surface step CCHCHCHO* + O* → CCHCHCO* + OH* on the (111) face of platinum by harmonic transition-state theory on RPBE//rev-vdW-DF2 → 200 °C forward rate constant per site at unit coverages, log10(k/s⁻¹) 3.2, 300 °C forward rate constant per site at unit coverages, log10(k/s⁻¹) 4.9, 400 °C forward rate constant per site at unit coverages, log10(k/s⁻¹) 6.1, log10(k_rev/s⁻¹) at 300 °C, per site at unit coverages -3.7
loss of one I atom from adsorbed MoO2I2 to the Mo(321) surface, leaving MoO2I* and I*, at a CO precoverage of 7.2 per nm², surface cell area 1.11 nm² by harmonic transition-state theory on r2SCAN+rVV10//rev-vdW-DF2 (remark: the same calculation in rev-vdW-DF2 missed its lab check on clean surfaces' barriers; the layer rearranges into a higher form than its reference, and a lower one may exist; it may split as it lands; the saddle has no imaginary mode on a rigid slab; the surface itself rearranges; may be too fast, as any rise to the separated fragments isn't counted) → log₁₀ of the forward rate constant k_f (s⁻¹) at 200 °C 12.5, log₁₀ of the forward rate constant k_f (s⁻¹) at 300 °C 12.5, log₁₀ of the forward rate constant k_f (s⁻¹) at 400 °C 12.5
CH2CHCH2(a) → CH2CCH2(a) + H(a) on Si-terminated NiSi2(111) predosed to a coverage of 15.6 Ni atoms/nm², surface cell area 1.15 nm² by harmonic transition-state theory on r2SCAN+rVV10//rev-vdW-DF2 (remark: the same calculation in rev-vdW-DF2 missed its lab check on clean surfaces' barriers) → log₁₀ of the forward rate constant k_f (s⁻¹) at 200 °C 3.8, log₁₀ of the forward rate constant k_f (s⁻¹) at 300 °C 5.4, log₁₀ of the forward rate constant k_f (s⁻¹) at 400 °C 6.5, log10(k_rev/s⁻¹) at 300 °C, per site at unit coverages 11.9
reaction Zr(cyclo[C(CH3)CHCCHCH])(CH3O)(MeCp)(CH3)* → Zr(CH3O)(MeCp)(CH3)* + cyclo[C(CH3)CHCCHCH]* on Al-terminated D023-ZrAl3(110) by harmonic transition-state theory on RPBE//rev-vdW-DF2 → log₁₀ of the forward rate constant k_f (s⁻¹) at 200 °C 6.9, log₁₀ of the forward rate constant k_f (s⁻¹) at 300 °C 8.1, log₁₀ of the forward rate constant k_f (s⁻¹) at 400 °C 9.1, log10(k_rev/s⁻¹) at 300 °C, per site at unit coverages 7.2